Simulation summary

1. monoclinic HfO₂ [P2₁/c, monoclinic], Sn–C defect pair (Sn_Hf–C_O), charge +2, on the O site with 3 Hf at 2.04 to 2.14 Å, atom: C with 3 O at 1.40 to 1.45 Å, 1 Sn at 2.09 Å and 1 Hf at 2.72 Å, part of the defect: DFT-r2SCAN ground-state Bader charge of C 1.20 e
2. hydroxylated α-Al₂O₃(0001) slab carrying 15.3 bridging OH groups per square nanometer of surface, C atom (in a molecule with no bond to the surface; bonded to 3 H and Si; one of 3 alike) of intact adsorbed SiMe3(NMe2), coverage 0.73 per nm²: r2SCAN on r2SCAN+rVV10 geometries ground-state Bader charge of C -0.75 e, net Bader charge of the core-ionized carbon atom, core-hole charge included -1.42 e, increase in the adsorbate's Bader electron population with the core hole (an overestimate of the charge transfer) 0.06, range of initial-state C 1s core-level shifts among like atoms (max − min) 0.14 eV
3. clean monoclinic ZrO₂(1̄11) slab, C atom (bonded to N and 2 C; one of 2 alike) of intact adsorbed benzotriazole, coverage 0.75 per nm²: r2SCAN on r2SCAN+rVV10 geometries ground-state Bader charge of C 0.39 e, net Bader charge of the core-ionized carbon atom, core-hole charge included -0.81 e, increase in the adsorbate's Bader electron population with the core hole (an overestimate of the charge transfer) 0.15, range of initial-state C 1s core-level shifts among like atoms (max − min) 0.34 eV
4. Ru(0001) with 1 ML of H in fcc sites, C atom (in C8H21HfO4; bonded to 2 H, O and C; C-O 1.41 Å, C-C 1.52 Å; one of 3 alike) of reacted Hf(OEt)4 (turned into C8H21HfO4 (with H from the slab, on Ru)), coverage 0.63 per nm²: r2SCAN on r2SCAN+rVV10 geometries (remark: other products may be lower) ground-state Bader charge of C 0.57 e, net Bader charge of the core-ionized carbon atom, core-hole charge included -0.52 e, increase in the adsorbate's Bader electron population with the core hole (an overestimate of the charge transfer) 0.31, range of initial-state C 1s core-level shifts among like atoms (max − min) 0.24 eV
5. α-cristobalite SiO₂(101) slab carrying 4.9 OCH₃ per nm² of surface, surface C atom (bonded to 3 H, and to N of the adsorbate; 0.8 Å above the adsorbate-free surface's top heavy atom) beside reacted NH3 (split into CH5N (with CH3 from the slab, with no bond to the surface) and H (on O)), coverage 0.61 per nm²: r2SCAN on r2SCAN+rVV10 geometries (remark: other products may be lower) ground-state Bader charge of C 0.45 e, net Bader charge of the core-ionized carbon atom, core-hole charge included -0.73 e
6. 4H-SiC, complex formed by a C self-interstitial and a vanadium-on-Si substitution, 4H polytype, charge +3, on the Si site with 4 C at 1.88 to 1.89 Å: DFT-r2SCAN Bader charge on a single C atom at 0.9 Å from the defect centre -0.49 e, Bader charge on a single C atom at 1.5 Å from the defect centre -1.46 e, mean Bader charge on the 2 C atoms in the lower-valued of 2 groups at 2.1 Å from the defect centre -2.22 e, Bader charge of one C atom 2.1 Å from the defect center (higher value of the 2 types at that distance) -1.56 e, Bader charge on a single Si atom at 2.9 Å from the defect centre 2.53 e, Bader charge on a single C atom at 2.9 Å from the defect centre -2.58 e
7. hydroxylated hexagonal La2O3(0001), with 10.0 OH per nm², C atom (bonded to N and 2 C) of intact adsorbed aniline, coverage 0.83 per nm²: r2SCAN on r2SCAN+rVV10 geometries (remark: one of several forms of this termination; the surface is metastable, as it has a lower form; a bond of the surface opens; a little less sure, as it converged slowly) net Bader charge of the core-ionized carbon atom, core-hole charge included -0.81 e, increase in the adsorbate's Bader electron population with the core hole (an overestimate of the charge transfer) 0.13
8. W(110) (clean surface), C atom (bonded to H, 2 C and Mo; C-C 1.39 to 1.42 Å, C-Mo 2.42 Å; one of 5 alike) of intact adsorbed Mo(C6H6)2, coverage 0.88 per nm²: r2SCAN on r2SCAN+rVV10 geometries (remark: partly dissociated, with a bond stretched by over 18%; a charge-transfer final state, so the main line may lie higher) net Bader charge of the core-ionized carbon atom, core-hole charge included -1.28 e, increase in the adsorbate's Bader electron population with the core hole (an overestimate of the charge transfer) 0.93
9. clean (0001) surface of β-Si₃N₄, C atom (in C6H17N2Si; bonded to 3 H and Si) of reacted SiMe2(NMe2)2 (split into C6H17N2Si (on N and Si) and H (on N)), coverage 0.67 per nm²: r2SCAN on r2SCAN+rVV10 geometries (remark: the surface is metastable, as it has a lower form; other products may be lower) ground-state Bader charge of C -0.65 e, net Bader charge of the core-ionized carbon atom, core-hole charge included -1.36 e, increase in the adsorbate's Bader electron population with the core hole (an overestimate of the charge transfer) 0.22
10. clean (100) surface of MgO, C atom (bonded to H, 2 C and Co; one of 5 alike) of intact adsorbed CoCp(CO)2, coverage 0.71 per nm²: r2SCAN on r2SCAN+rVV10 geometries ground-state Bader charge of C -0.03 e, range of initial-state C 1s core-level shifts among like atoms (max − min) 0.43 eV
11. symmetrically dimerized bare diamond(100)(2×1) surface, C atom (bonded to 3 H and C; C-C 1.51 Å) of intact adsorbed acetylacetone (enol), coverage 0.99 per nm²: r2SCAN on r2SCAN+rVV10 geometries (remark: at best metastable, as a reacted form is lower) ground-state Bader charge of C -0.02 e, net Bader charge of the core-ionized carbon atom, core-hole charge included -1.12 e, increase in the adsorbate's Bader electron population with the core hole (an overestimate of the charge transfer) 0.30
12. bare Si(100) in the p(2×2) buckled-dimer reconstruction, C atom (bonded to 2 H, N and C; C-N 1.50 Å, C-C 1.52 Å; one of 2 alike) of intact adsorbed Hf(NEtMe)4, coverage 0.42 per nm²: r2SCAN on r2SCAN+rVV10 geometries ground-state Bader charge of C 0.32 e, net Bader charge of the core-ionized carbon atom, core-hole charge included -0.78 e, increase in the adsorbate's Bader electron population with the core hole (an overestimate of the charge transfer) 0.20
13. monoclinic HfO₂(010) sandwiched between W(110) electrodes, added C atom (bonded to 3 W at 2.09 to 2.21 Å and 2 Hf at 2.23 to 2.38 Å; 1.4 Å outside the electrode's outer plane) at C on O's site (1.4 Å outside the electrode's outer plane) in a stack: DFT-r2SCAN (remark: one small model of the interface; atoms move off their sites) ground-state Bader charge of C -1.78 e
14. bare cubic TaN(100), distorted, C atom (bonded to 3 H and Pt; C-Pt 2.12 Å) of intact adsorbed Pt(MeCp)Me3, coverage 0.65 per nm²: r2SCAN on r2SCAN+rVV10 geometries (remark: the thin slab distorts; the surface is metastable, as it has a lower form; partly dissociated, with a bond stretched by over 18%) ground-state Bader charge of C -0.11 e, net Bader charge of the core-ionized carbon atom, core-hole charge included -1.08 e, increase in the adsorbate's Bader electron population with the core hole (an overestimate of the charge transfer) 0.45
15. AlN(0001), with three F for every four top Al atoms, C atom (bonded to O, and to Al of the surface) of intact adsorbed CO, coverage 1.00 per nm²: r2SCAN on r2SCAN+rVV10 geometries (remark: the slab has an unscreened polarization field; a bond of the surface opens) ground-state Bader charge of C 1.03 e
16. bare wurtzite ZnO(10-10), C atom (in CH3O; bonded to 3 H and O) of the adsorbed product of the step MeOH → OMe* + H* (MeOH dissociates at a bond to H), coverage 0.75 per nm²: r2SCAN on r2SCAN+rVV10 geometries (remark: the product may have lower forms) ground-state Bader charge of C 0.54 e, net Bader charge of the core-ionized carbon atom, core-hole charge included -0.58 e, increase in the adsorbate's Bader electron population with the core hole (an overestimate of the charge transfer) 0.19